Simulation summary

Calculations on CrLaLiO₄ in No. 129 with PBE+U yield a net magnetization of 0.00 μB per atom.
With PBEsol+D3(BJ), we obtain for As₄OSe in No. 7 (3 GPa) a density of states within about 0.4 eV of the Fermi energy of 0.319 states/eV per atom.
Calculations on Mg3SeTe2 in P3m1 with GGA-PBEsol yield a mass per unit volume of 3.655 g cm⁻³, a mean distance to the closest neighbouring atom of 2.676 Å, a lattice constant a of 4.430 Å and an average nearest-neighbor distance at the 4-coordinate Mg site of 2.718 Å.
With PBE+D3, we obtain for β-N₄Si₃ (+1.5% [0001] uniaxial strain, lateral dimensions fixed) a calculated band gap Eg of 3.85 eV. In the lab, unstrained N4Si3 (amorphous) shows a band gap of 5.0 eV (approximate value).
Calculations on CGaMo₄P₂ in No. 164 with LDA yield a density of states within about 0.2 eV of the Fermi energy of 0.674 states/eV per atom.
Calculations on Fe₂Mn₂N in No. 65 (ε_[001] = -0.75%, uniaxial) with GGA-PBEsol yield a lattice constant a of 5.677 Å, a unit-cell parameter b of 6.471 Å, a cell length c of 2.733 Å, a mass per unit volume of 7.794 g cm⁻³, a mean distance to the closest neighbouring atom of 1.872 Å and a shortest center-to-vertex distance in the Mn coordination polyhedron of 1.937 Å.
Calculations on BrCdCsI₂ in No. 47 (+2.4% [010] uniaxial strain, lateral dimensions fixed) with PET-MAD-S 1.6 (machine-learned potential) (remark: without LO-TO splitting) yield a highest phonon wavenumber at q = 0 (without LO–TO splitting) of 122 1/cm.
Calculations on a sheet of SeTeW (in-plane strain: +1.2%, biaxial) with r²SCAN+rVV10 yield an electron affinity (EA) of 3.85 eV.